Simulation summary

r²SCAN predicts that an O atom (bonded to 1 In, 2 Ga and 1 Zn; to 1 In, 1 Ga and 1 Zn without the defect; 3.44 Å from the defect) at interstitial H (charge -1; as a hydroxyl; nearest metals In at 2.6 Å, Ga at 2.6 Å, Ga at 3.1 Å, In at 3.3 Å and Ga at 3.4 Å) in amorphous InGaZnO4 with a low mass density of 5.53 g cm⁻³ (remark: such values missed their lab check; a learned potential made the glass; metals trap two of the electrons, and in HSE06 such forms are almost never as stable as charge +1) has a C_Q (e²qQ/h) of ¹⁷O of 2.56 MHz and an EFG asymmetry parameter η of 0.76.